First-principles data

Q: What does r2SCAN meta-GGA give for tetragonal TiSrSb (I4/mmm, no. 139) (remark: doubtful: a missing or small moment may come from starting with too little spin, or none)?
A: The density is 5.140 g/cm3, the average nearest-neighbor distance is 3.028 angstrom, the a-axis lattice constant is 4.382 angstrom, the cell parameter along the c axis is 17.31 angstrom and the mean distance between the titanium site and the 8 closest atoms is 3.006 angstrom.

Task: estimate the r2SCAN meta-GGA result for orthorhombic AuNb (Pmma, no. 51).
Answer: density 13.90 g/cm3, average nearest-neighbor distance 2.861 angstrom, a-axis lattice constant 4.690 angstrom, lattice parameter b 2.861 angstrom, cell parameter along the c axis 5.161 angstrom and mean distance between the gold site and the 12 closest atoms 2.903 angstrom

Measurements on AlCu (η, C2/m) find a density of 5.31 g/cm³.
Task: estimate the r2SCAN meta-GGA result for tetragonal AlCu (P4/mmm, no. 123).
Answer: density 5.771 g/cm3, average nearest-neighbor distance 2.578 angstrom, a-axis lattice constant 2.832 angstrom, cell parameter along the c axis 3.247 angstrom and mean distance between the copper site and the 12 closest atoms 2.663 angstrom

Task: estimate the r2SCAN meta-GGA result for monoclinic Ni6Co2FeMn (Pm, no. 6).
Answer: density 8.775 g/cm3, average nearest-neighbor distance 2.475 angstrom, a-axis lattice constant 4.329 angstrom, lattice parameter b 2.497 angstrom, cell parameter along the c axis 10.27 angstrom and lattice angle β of the conventional cell 98.00 deg

Task: estimate the r2SCAN meta-GGA result for Mg2Sc2N2SO (I4/mmm).
Answer: density 3.605 g/cm3, average nearest-neighbor distance 2.244 angstrom, a-axis lattice constant 4.597 angstrom, cell parameter along the c axis 9.356 angstrom, average nearest-neighbor distance around O (CN = 6) 2.248 angstrom and average nearest-neighbor distance around S (CN = 6) 2.376 angstrom

Task: estimate the r2SCAN meta-GGA result for RbTcF6 (Fm-3m) (+1% biaxial strain in the (110) plane).
Answer: density 2.390 g/cm3, average nearest-neighbor distance 1.991 angstrom, distance from rubidium to the closest atom in its first coordination shell 2.801 angstrom, maximum distance from Rb to its first-shell neighbors 2.849 angstrom and strain perpendicular to the (110) plane -1.047 %

Task: estimate the r2SCAN meta-GGA result for orthorhombic CuNiPtZr (Pmmm, no. 47).
Answer: density 11.61 g/cm3, average nearest-neighbor distance 2.686 angstrom, a-axis lattice constant 3.795 angstrom, lattice parameter b 3.803 angstrom, cell parameter along the c axis 4.048 angstrom and mean distance between the zirconium site and the 12 closest atoms 2.746 angstrom

Task: estimate the r2SCAN meta-GGA result for monoclinic BeP (C2/m, no. 12).
Answer: density 2.707 g/cm3, average nearest-neighbor distance 2.196 angstrom, a-axis lattice constant 9.484 angstrom, lattice parameter b 3.221 angstrom, cell parameter along the c axis 3.413 angstrom and lattice angle β of the conventional cell 109.7 deg